Simulation summary

In experiments on NaCl (Fm-3m), the density is 2.16 g/cm³ (face-centred cubic) and a = 5.641 Å (single crystal, equals 2d spacing of (200)). rock-salt NaCl [Fm-3m] was studied in PBEsol, where its mass density equals 2.216 g/cm3, its mean distance to the closest neighbouring atom equals 2.798 angstrom, its lattice parameter a equals 5.595 angstrom and its average of the 6 shortest interatomic distances from the Na site equals 2.798 angstrom.

TiHfGe2O8 [Imm2, #44] ((001) biaxial strain, ε = +0.75%) was studied in HSE06, where its volume per atom equals 10 Å^3/atom.

W6MoTa [Cmmm, #65] was studied in HSE06 (remark: doubtful), where its average DOS within approximately ±0.2 eV of the Fermi level equals 0.355 states/eV per atom.

Within rMS-RPBEl, PtPd3Fe4 [I4/mmm] (spins ferromagnetic) is found to have a net spin moment of 1.7 μ_B/atom.

NiRu3 [Imm2, #44] was studied in vdW-DF3-opt1, where its volume per atom equals 13 Å^3/atom.

Cd2Hg2S2TeSe [P1, #1] was studied in PET-OMAD-S (machine-learned potential), where its enthalpy of formation equals -0.3 eV per atom.

Within mBEEF, MnPt5 [Cmmm] is found to have a net spin moment of 0.8 μ_B/atom.

Within PBEsol, SnNi2La2SiAs2 [P4mm, #99] is found to have an average DOS within approximately ±0.2 eV of the Fermi level of 0.615 states/eV per atom, a VRH shear modulus G of 29.22 GPa, an E_VRH of 78.08 GPa, an elastic stiffness c11 of 131.6 GPa, an elastic stiffness c12 of 62.70 GPa and an elastic stiffness c13 of 51.15 GPa.

Within r2SCAN+rVV10, BiTe2 [C2/m] is found to have an average DOS within approximately ±0.2 eV of the Fermi level of 0.112 states/eV per atom.

Within B3PW91, Sc2LuLa3O9 [P3m1, #156] ((0001) biaxial strain, ε = -2%) is found to have a calculated band gap of 4.9 eV.

Au2NiSn [P4/mmm] was studied in r2SCAN, where its average DOS within approximately ±0.2 eV of the Fermi level equals 0.590 states/eV per atom, its mean magnitude of the group velocity on the Fermi surface equals 5.664 10⁵ m/s, its VRH shear modulus G equals 21.56 GPa, its E_VRH equals 61.50 GPa, its elastic stiffness c11 equals 167.8 GPa and its elastic stiffness c12 equals 130.4 GPa.

Within OFR2, PtAlO4 [I41md] is found to have an average DOS within approximately ±0.4 eV of the Fermi level of 0.453 states/eV per atom.

Within WC+SOC, LiHf2Cl6 [P-31m] is found to have an average DOS within approximately ±0.2 eV of the Fermi level of 0.780 states/eV per atom.

FeGe2C6P6 [P-3] (on the lattice of FePb2C6P6) was studied in r2SCAN+rVV10, where its elastic stiffness c33 equals 7.15 GPa, its elastic stiffness c44 equals 9.06 GPa and its VRH Poisson's ratio equals -0.400.

Within PBE0, ScSiNO2 [Imma, #74] is found to have a calculated band gap of 3.6 eV.

Sr2FeTaO6 [P4/mmm] (+3% biaxial strain in the (001) plane) was studied in v2-sregTM, where its net spin moment equals 0.4 μ_B/atom.

Within PET-OMAD-S (machine-learned potential), Ru2MoNb3 [P4/mmm, #123] (+0.75% strain applied along the [001] axis) is found to have a strain energy per atom of 0.667 meV per atom and a tension-positive uniaxial stress of 1.818 GPa.

Within WC, Sn3Co2 [P6_3/mmc, #194] is found to have an average DOS within approximately ±0.2 eV of the Fermi level of 0.779 states/eV per atom.

As measured, Cu2HgGeS4 (high-temperature orthorhombic, Pmn21) at ambient pressure has a band gap of 1.6 eV. Within PBEsol, wurtzite-stannite Cu2HgGeS4 [Pmn21] (at 4 GPa) is found to have a calculated band gap of 0.3 eV.

SnHgCu2SeTe3 [Cm, #8] was studied in N12, where its enthalpy of formation equals -0.2 eV per atom.

Within MACE-MPA-0 (machine-learned potential), AlSbSe4 [C2/m] (remark: doubtful: it includes the strain energy of another functional's geometry) is found to have an enthalpy of formation of -0.4 eV per atom.

Within r2SCAN, Ru2Al3 [I4/mmm] (-0.75% uniaxial strain along [100]) is found to have a cell parameter along the c axis of 14.29 angstrom, a mass density of 6.983 g/cm3, a mean distance to the closest neighbouring atom of 2.536 angstrom, a minimum distance from Ru to its nearest neighbors of 2.508 angstrom, a distance from ruthenium to the furthest atom in its first coordination sphere of 3.084 angstrom and a mean transverse normal strain of 0.202 %.

SnPu [Fm-3m, #225] was studied in MS1 (remark: not the ground state), where its volume per atom equals 30 Å^3/atom.

C4H4O2 [P2_1, #4] ((001) biaxial strain, ε = +3%) was studied in GW (G0W0@PBEsol), where its calculated band gap equals 6.9 eV.

Within MACE-MPA-0 (machine-learned potential), Nb4TaN5 [R-3m, #166] (at p = 4.5 GPa) is found to have a volume per atom of 11 Å^3/atom.

Within PBEsol, Al2Au2C3 [R3m, #160] is found to have a volume per atom of 13 Å^3/atom.

Within LDA, In2Ru3B2 [Cmmm, #65] is found to have a calculated band gap of 0.0 eV.

Within HSE06, Pu4BiN3 [Pm-3m] is found to have a net spin moment of 2.5 μ_B/atom.

AuBaF5 [P-1, #2] was studied in PBEsol (remark: without LO-TO splitting), where its highest optical phonon frequency at Γ equals 582 1/cm.

SnSi2 [Fm-3m, #225] was studied in r2SCAN+SOC, where its calculated band gap equals 0.0 eV.

Within optB86b-vdW, ScSb [P4/mmm] is found to have an average DOS within approximately ±0.2 eV of the Fermi level of 1.336 states/eV per atom and a mean magnitude of the group velocity on the Fermi surface of 2.942 10⁵ m/s.

Within PBEsol, GdAgO2 [R-3m] is found to have an incompressibility of 113 GPa.